We ran r2SCAN+rVV10 on amorphous Si56Ba32B12 oxide (remark: a learned potential made the glass) and found that its bond length averaged over all bonds is 2.176 Å and its formation energy is -3.07 eV/atom. We ran r2SCAN+rVV10 on non-crystalline SiO2–B2O3–Li2O (73.4 mol% SiO2, 17.7 mol% B2O3, 8.9 mol% Li2O) (remark: a learned potential made the glass) and found that its bond length averaged over all bonds is 1.616 Å and its formation energy is -2.79 eV/atom.